1. Sn8Bi2AsP3 [Pm]: DFT (PBEsol) density of states within about 0.4 eV of the Fermi energy 0.413 states/eV per atom
2. tetragonal HfFe2B2 [I4/mmm, #139], biaxially strained by +1.5% in the (001) plane: DFT (PBEsol) density of states within about 0.4 eV of the Fermi energy 0.651 states/eV per atom, largest atomic spin magnetic moment 1.317 Bohr magnetons, MAE per atom (> 0 for easy axis) 0.070 meV per atom, uniaxial magnetocrystalline anisotropy constant K_u (positive for easy axis) 1.085 MJ/m³, orbital part of the moment on the most strongly magnetic element 0.034 Bohr magnetons, mean in-plane normal stress in the tension-positive convention 7.352 GPa
3. tetragonal Nb3WFe2 [P4/mmm, #123], spin-restricted: DFT (PBEsol) density of states within about 0.4 eV of the Fermi energy 1.076 states/eV per atom, ΔE relative to the FM-initialized calculation 50.99 meV per Fe atom
4. monoclinic Nb8Co4SnSb3 [Cm, #8]: HSE06 hybrid DFT (remark: doubtful: a missing or small moment may come from starting with too little spin, or none) density of states within about 0.4 eV of the Fermi energy 0.468 states/eV per atom